Computed values

[MS-PBEl] Al2SnBi2 (space group I4/mmm): density of states within about 0.4 eV of the Fermi energy = 0.519 states/eV per atom
[DFT (r2SCAN)] Fe2NiCo (space group Imm2) (remark: doubtful: it includes the strain energy of another functional's geometry): E_form = 0.07 eV/atom
[hybrid DFT (HSE06)] ScYN2 (space group P4/nmm), (2+2) SL: direction-averaged hole mass m_h (harmonic mean) = 0.357 m0
[r2SCAN+rVV10] AlGaB2N3Sb (space group R3m), 1 + 1 superlattice: crystal density = 5.072 g/cm3, mean distance to the closest neighbouring atom = 1.778 Å, cell parameter a = 2.864 Å, cell parameter along the c axis = 38.99 Å, average Ga nearest-neighbor distance = 1.854 Å, average Al nearest-neighbor distance = 1.912 Å